Computed values

compound & symmetry & functional & result \\
\hline
Cl3Ir2La6Ru & #12 & r2SCAN+rVV10 & plasma frequency 2.49 eV; rms Fermi velocity 4.39 ×10⁵ m/s; resistivity times mean free path 37.2 ×10⁻¹⁶ Ω m²; lowest plasma frequency 0.74 eV; highest plasma frequency 3.06 eV; resistivity times mean free path along best axis 25.3 ×10⁻¹⁶ Ω m² \\
Ba2Cu3 & R-3m & r2SCAN meta-GGA & plasma frequency 3.38 eV; rms Fermi velocity 4.99 ×10⁵ m/s; resistivity times mean free path 22.4 ×10⁻¹⁶ Ω m²; lowest plasma frequency 3.29 eV; highest plasma frequency 3.56 eV; resistivity times mean free path along best axis 20.5 ×10⁻¹⁶ Ω m² \\
Au2GdTh & #31 & r2SCAN meta-GGA & plasma frequency 2.24 eV; rms Fermi velocity 2.39 ×10⁵ m/s; resistivity times mean free path 26.2 ×10⁻¹⁶ Ω m²; lowest plasma frequency 1.65 eV; highest plasma frequency 2.62 eV; resistivity times mean free path along best axis 21.0 ×10⁻¹⁶ Ω m² \\
BaCu2Ga2 & #15 & r2SCAN meta-GGA & plasma frequency 2.89 eV; rms Fermi velocity 4.82 ×10⁵ m/s; resistivity times mean free path 30.6 ×10⁻¹⁶ Ω m²; lowest plasma frequency 2.55 eV; highest plasma frequency 3.21 eV; resistivity times mean free path along best axis 24.9 ×10⁻¹⁶ Ω m² \\
Ga4IrLa2Pt3 & #115 & r2SCAN meta-GGA & plasma frequency 4.04 eV; rms Fermi velocity 4.28 ×10⁵ m/s; resistivity times mean free path 14.2 ×10⁻¹⁶ Ω m²; lowest plasma frequency 2.86 eV; highest plasma frequency 4.52 eV; resistivity times mean free path along best axis 11.5 ×10⁻¹⁶ Ω m² \\
Cu3La2Pd4 & #64 & r2SCAN meta-GGA & plasma frequency 2.97 eV; rms Fermi velocity 3.98 ×10⁵ m/s; resistivity times mean free path 23.5 ×10⁻¹⁶ Ω m²; lowest plasma frequency 2.92 eV; highest plasma frequency 3.01 eV; resistivity times mean free path along best axis 22.4 ×10⁻¹⁶ Ω m² \\
EuH6KN3 & #14 & r2SCAN meta-GGA & plasma frequency 0.99 eV; rms Fermi velocity 1.62 ×10⁵ m/s; resistivity times mean free path 131 ×10⁻¹⁶ Ω m²; lowest plasma frequency 0.93 eV; highest plasma frequency 1.08 eV; resistivity times mean free path along best axis 74.9 ×10⁻¹⁶ Ω m² \\
In3SrZn & #63 & r2SCAN meta-GGA & plasma frequency 4.85 eV; rms Fermi velocity 9.49 ×10⁵ m/s; resistivity times mean free path 21.3 ×10⁻¹⁶ Ω m²; lowest plasma frequency 3.02 eV; highest plasma frequency 5.82 eV; resistivity times mean free path along best axis 16.0 ×10⁻¹⁶ Ω m² \\
Ti4SnC2S & P-6m2 & r2SCAN meta-GGA & plasma frequency 3.17 eV; rms Fermi velocity 3.41 ×10⁵ m/s; resistivity times mean free path 18.5 ×10⁻¹⁶ Ω m²; lowest plasma frequency 2.46 eV; highest plasma frequency 3.47 eV; resistivity times mean free path along best axis 15.4 ×10⁻¹⁶ Ω m² \\
CoFe4 & #87 & r2SCAN meta-GGA & plasma frequency 6.03 eV; rms Fermi velocity 5.96 ×10⁵ m/s; resistivity times mean free path 10.3 ×10⁻¹⁶ Ω m²; lowest plasma frequency 5.82 eV; highest plasma frequency 6.13 eV; resistivity times mean free path along best axis 9.56 ×10⁻¹⁶ Ω m² \\
LaOS2Sn & #129 & r2SCAN meta-GGA & plasma frequency 3.28 eV; rms Fermi velocity 6.43 ×10⁵ m/s; resistivity times mean free path 30.0 ×10⁻¹⁶ Ω m²; lowest plasma frequency 0.21 eV; highest plasma frequency 4.02 eV; resistivity times mean free path along best axis 20.0 ×10⁻¹⁶ Ω m² \\
TaFe6Al5 & P2/m & r2SCAN meta-GGA & plasma frequency 2.09 eV; rms Fermi velocity 2.04 ×10⁵ m/s; resistivity times mean free path 26.6 ×10⁻¹⁶ Ω m²; lowest plasma frequency 1.19 eV; highest plasma frequency 2.97 eV; resistivity times mean free path along best axis 14.8 ×10⁻¹⁶ Ω m² \\
CaFeB4 & Cmmm & r2SCAN meta-GGA & plasma frequency 0.63 eV; rms Fermi velocity 2.14 ×10⁵ m/s; resistivity times mean free path 328 ×10⁻¹⁶ Ω m²; lowest plasma frequency 0.39 eV; highest plasma frequency 0.79 eV; resistivity times mean free path along best axis 215 ×10⁻¹⁶ Ω m² \\
Pt3Ti3Zn2 & #71 & r2SCAN meta-GGA & plasma frequency 3.49 eV; rms Fermi velocity 4.15 ×10⁵ m/s; resistivity times mean free path 17.7 ×10⁻¹⁶ Ω m²; lowest plasma frequency 2.26 eV; highest plasma frequency 4.00 eV; resistivity times mean free path along best axis 13.6 ×10⁻¹⁶ Ω m² \\
Y2Zr3Ni4 & P21/c & r2SCAN meta-GGA & plasma frequency 1.98 eV; rms Fermi velocity 1.82 ×10⁵ m/s; resistivity times mean free path 24.4 ×10⁻¹⁶ Ω m²; lowest plasma frequency 1.56 eV; highest plasma frequency 2.23 eV; resistivity times mean free path along best axis 20.7 ×10⁻¹⁶ Ω m² \\
CCo2Mn8 & #47 & r2SCAN meta-GGA & plasma frequency 2.10 eV; rms Fermi velocity 1.84 ×10⁵ m/s; resistivity times mean free path 23.5 ×10⁻¹⁶ Ω m²; lowest plasma frequency 1.00 eV; highest plasma frequency 2.51 eV; resistivity times mean free path along best axis 17.1 ×10⁻¹⁶ Ω m² \\
Ti4GeSiN2 & P-6m2 & r2SCAN meta-GGA & plasma frequency 5.03 eV; rms Fermi velocity 5.47 ×10⁵ m/s; resistivity times mean free path 11.5 ×10⁻¹⁶ Ω m²; lowest plasma frequency 3.05 eV; highest plasma frequency 5.77 eV; resistivity times mean free path along best axis 8.96 ×10⁻¹⁶ Ω m² \\
ScRhGe & Ima2 & r2SCAN meta-GGA & plasma frequency 3.09 eV; rms Fermi velocity 3.72 ×10⁵ m/s; resistivity times mean free path 20.7 ×10⁻¹⁶ Ω m²; lowest plasma frequency 1.00 eV; highest plasma frequency 5.09 eV; resistivity times mean free path along best axis 7.98 ×10⁻¹⁶ Ω m² \\
Al2Cu5Te7 & #5 & r2SCAN+rVV10 & plasma frequency 2.88 eV; rms Fermi velocity 3.87 ×10⁵ m/s; resistivity times mean free path 25.6 ×10⁻¹⁶ Ω m²; lowest plasma frequency 2.68 eV; highest plasma frequency 3.05 eV; resistivity times mean free path along best axis 22.6 ×10⁻¹⁶ Ω m² \\
AuGa2Pd & #12 & r2SCAN meta-GGA & plasma frequency 7.55 eV; rms Fermi velocity 10.3 ×10⁵ m/s; resistivity times mean free path 9.47 ×10⁻¹⁶ Ω m²; lowest plasma frequency 5.73 eV; highest plasma frequency 8.94 eV; resistivity times mean free path along best axis 6.95 ×10⁻¹⁶ Ω m² \\
fcc Tl & - & r2SCAN meta-GGA & plasma frequency 8.90 eV; rms Fermi velocity 12.4 ×10⁵ m/s; resistivity times mean free path 8.13 ×10⁻¹⁶ Ω m² \\
Au6InAl & C2/m & r2SCAN meta-GGA & plasma frequency 7.25 eV; rms Fermi velocity 10.7 ×10⁵ m/s; resistivity times mean free path 10.5 ×10⁻¹⁶ Ω m²; lowest plasma frequency 6.60 eV; highest plasma frequency 7.71 eV; resistivity times mean free path along best axis 9.52 ×10⁻¹⁶ Ω m² \\
Ag4Al5Ca2 & #71 & r2SCAN meta-GGA & plasma frequency 3.87 eV; rms Fermi velocity 5.97 ×10⁵ m/s; resistivity times mean free path 21.3 ×10⁻¹⁶ Ω m²; lowest plasma frequency 3.09 eV; highest plasma frequency 4.26 eV; resistivity times mean free path along best axis 18.4 ×10⁻¹⁶ Ω m² \\
BInLa3 & #221 & r2SCAN meta-GGA & plasma frequency 3.32 eV; rms Fermi velocity 3.61 ×10⁵ m/s; resistivity times mean free path 17.1 ×10⁻¹⁶ Ω m² \\